{"compound": "InGaZnO4 quenched into the amorphous state at 3 K ps⁻¹", "system": "O atom (neighbours Ga at 1.84 Å (which has 4 O), Ga at 1.97 Å (5 O), In at 2.15 Å (6 O)), no defects, quench #8", "method": "HSE06 ΔSCF on r²SCAN geometries", "remark": "not checked against measurements; a learned potential made the glass", "O 1s binding energy relative to the average for oxygen in the defect-free film [eV]": -0.48}
{"compound": "alpha-quartz SiO2", "space_group": "P3221", "system": "P on O's site, charge -1, atom: O with 2 Si at 1.59 to 1.64 Å, 3.0 Å from the defect", "method": "r²SCAN ΔSCF", "remark": "such values missed their lab check", "ΔBE(O 1s) vs. defect-free bulk [eV]": -1.48, "O 1s initial-state CLS vs. defect-free bulk [eV]": -1.28, "final-state term of the O 1s CLS (referenced to the defect-free bulk) [eV]": -0.20}